Simulation summary

Na2NbO6V (R3, no. 146) by DFT-PBEsol => volumetric mass density 3.94 g/cm³